{"formula": "CuAl2", "sg": "I4/mcm, #140", "case": "unsupported (101) film with a thickness of 1.87 nm, made, 30-atomic-layer slab, Al-terminated on both sides, unrelaxed spacing of 0.34 Å to the subsurface Cu layer, T = 300 K, transport along [1-1-1], projected onto atomic spheres", "xc": "r2SCAN meta-GGA", "proportion of the total ballistic conductance G_bal in atomic plane 7 from the top (a plane of aluminum) [%]": 2.1, "proportion of the total ballistic conductance G_bal in atomic plane 8 from the top (a plane of copper) [%]": 5.6, "proportion of the total ballistic conductance G_bal in atomic plane 9 from the top (a plane of aluminum) [%]": 2.4, "proportion of the total ballistic conductance G_bal in atomic plane 10 from the top (a plane of aluminum) [%]": 2.4, "proportion of the total ballistic conductance G_bal in atomic plane 11 from the top (a plane of copper) [%]": 5.8, "proportion of the total ballistic conductance G_bal in atomic plane 12 from the top (a plane of aluminum) [%]": 2.1}
{"formula": "α-cristobalite SiO2(101) with an initial single-silanol density of 4.9 nm⁻², following HCl adsorption at 2.5 nm⁻²", "case": "periodic surface cell, 1.63 nm² in area", "xc": "HSE06//r2SCAN+rVV10", "E_HOMO of the slab (vs. vacuum level) [eV]": -8.32, "conduction band minimum of the slab relative to vacuum [eV]": -1.95}
{"formula": "amorphous TiO2 with 4.1 OH per nm²", "case": "reaction [C6H6N]* + TiCl4 → Cl* + [C6H6N]TiCl3 at a full inhibitor layer of aniline (bound by aniline + OH* → C6H6N* + H2O; 2.7 per nm²), less one molecule per cell,, 1.46 nm² cell, gas at 10 Pa", "xc": "transition-state theory on optB88-vdW//r2SCAN+rVV10", "remark": "not checked against measurements; from a constrained structure, not a true saddle; in the adsorbed product the ligand only bridges to the surface; one patch of a glass that a learned potential made; the products lie above the transition state; with estimated vibrations", "base-10 logarithm of the per-site net rate in s⁻¹ at 150 °C, assuming no competing reactions": -5.8, "base-10 logarithm of the per-site net rate in s⁻¹ at 250 °C, assuming no competing reactions": -1.1, "base-10 logarithm of the per-site net rate in s⁻¹ at 350 °C, assuming no competing reactions": 2.0}
{"formula": "amorphous HfO2 surface bearing 6.7 OH groups per nm²", "case": "reaction O-H* + Hf(NMe2)4 → O-Hf(NMe2)3* + HNMe2 (Hf(NMe2)4 = tetrakis(dimethylamido)hafnium) at a full inhibitor layer of acetylacetone (enol) (bound by Hacac + OH* → C5H7O2* + H2O; 3.3 per nm²), less one molecule per cell,, 1.19 nm² of surface per supercell", "xc": "r2SCAN+rVV10", "remark": "not checked against measurements; a surface atom is drawn up, over an unknown barrier; an unconfirmed saddle; one patch of a glass that a learned potential made", "ΔE‡ relative to the separated reactants [eV]": 0.69, "activation barrier relative to the adsorbed state [eV]": 1.45, "E_TS(inhibited) − E_TS(uninhibited), each at its best site [eV]": 2.74}
{"formula": "gas-phase reaction AlMe2(OCH2CF3) → AlMe2 + OCH2CF3", "xc": "ωB97M(2)//PBE0-D3(BJ)", "remark": "not checked against measurements", "DH_298 (bond dissociation enthalpy) [kJ mol⁻¹]": 509.1}
{"formula": "the reaction MoCl4* + Al* → MoCl3* + AlCl* on Mo(111)", "xc": "optB88-vdW//rev-vdW-DF2", "remark": "this method puts whole depositions too far uphill", "ΔE of reaction with adsorbates at infinite separation [eV]": -1.65}
{"formula": "2-atom Ru cluster adsorbed on F-passivated Si(100)-2×1, one F bonded to every dimer atom", "case": "lowest-energy motif found, surface reactions not excluded", "xc": "r2SCAN+rVV10", "remark": "this method missed its lab check; an atom lies within the surface; it reacts with the surface, and a lower structure may well be missing", "binding energy per atom relative to isolated adatoms (positive = bound) [eV]": 0.25, "formation energy per atom with respect to bulk metal [eV]": 1.44, "per-atom atomisation energy of the adsorbed cluster into gas-phase atoms, leaving the clean slab [eV]": 5.23}
{"formula": "SiGe model cluster SiH(OH)2-GeH3 at the first transition state of its silicon–germanium bond cleavage by HF in aqueous medium", "case": "3 further explicit waters, etchant at 1 mol/L, associative path; at this point: Si-F forms and 2 H transfers", "xc": "B3LYP-D4/C-PCM", "interatomic distance r(Si-Ge) for the bond to the departing group [Å]": 2.406, "magnitude of the imaginary vibrational frequency [cm^-1]": 453, "d(Si–F) of the forming bond [Å]": 1.910, "attack angle relative to the bond to the leaving group [degrees]": 88}
{"formula": "ZnInGaO4", "sg": "R3m", "case": "Er on In's site, ordered model, neutral, 1e20 defects/cm³, averaged over directions", "xc": "r2SCAN + T-matrix and Boltzmann transport", "remark": "this method missed its lab check; the real, disordered material conducts heat much less well", "200 K lattice thermal conductivity [W m-1 K-1]": 36.9, "400 K lattice thermal conductivity [W m-1 K-1]": 15.8, "600 K lattice thermal conductivity [W m-1 K-1]": 10.2}
{"formula": "NiSi2", "sg": "Fm-3m", "case": "free-standing 0.31 nm thick (111) film, 3 atomic layers, both faces Si-terminated and cut 0.78 Å above the next Ni layer", "xc": "r2SCAN meta-GGA", "remark": "not checked against measurements", "energy ΔE above the bulk crystalline phase (T = 0 K) [eV per atom]": 0.627, "effective surface energy γ_eff at 0 K (excess energy per nominal area) [J/m²]": 1.20}
{"formula": "bare Ru(0001)", "case": "surface Ru atom (bonded to 9 Ru, and to Cl and W of the adsorbate; 0.1 Å above the adsorbate-free surface's top heavy atom) beside reacted WOCl4 (split into Cl3OW (on Ru) and Cl (on Ru)), coverage 0.99 per nm²", "xc": "r2SCAN ΔSCF on r2SCAN+rVV10 geometries", "remark": "its lab check passed, but had no case like this; other products may be lower", "Ru 3d5/2 binding energy (referenced to the Fermi level, calibrated to one measured line) [eV]": 279.77, "Ru 3d5/2 chemical shift referenced to the substrate's own Ru 3d5/2 line [eV]": -0.23, "initial-state Ru 3d5/2 chemical shift referenced to the substrate signal [eV]": -0.18, "Ru 3d5/2 core-level shift from the substrate line (final-state part only) [eV]": -0.05}
{"formula": "β-Ga2O3", "case": "As_O, O site with Ga coordination number 4 and average bond distance 2.01 Å, supercell moment 0 μB for charge +3, 1 μB for charge +2, metastable atomic arrangement for charge +2", "xc": "r2SCAN + one-dimensional multiphonon theory with HSE06 coupling", "remark": "it has rearranged away from the named sites; one charge is never the lowest (negative U); from an extrapolated curve; other routes probably dominate; such values missed their lab check badly, and real capture can be far faster", "σ_n (direct multiphonon, 300 K, q = +3) [cm²]": 8.3e-17}